First-principles data

compound  symmetry  system  theory  result
Ca2O6RuTi  I4/m, tetragonal  at the lattice parameters of Sr2TiRuO6  PBE  mean distance to the nearest neighbour 2.091 Å; mean distance from the Ca site to its 12 nearest neighbours 2.799 Å
BrN4SiY3  P-43m, cubic  +3% shear, axes [110] and [001]  PBE  mean distance to the nearest neighbour 2.109 Å; shortest distance from Br to its first shell of neighbours 2.615 Å; longest distance from Br to its first shell of neighbours 2.742 Å
F6PbRb2Sn  P4/mmm, tetragonal  at the lattice parameters of Cs2PbSnF6  r2SCAN  mean distance to the nearest neighbour 2.564 Å; mean distance from the Rb site to its 12 nearest neighbours 3.383 Å
C2TaTi  R-3m, rhombohedral  +3.6% shear, axes [11-20] and [0001]  PBEsol  mean distance to the nearest neighbour 2.146 Å; shortest distance from Ti to its first shell of neighbours 2.137 Å; longest distance from Ti to its first shell of neighbours 2.212 Å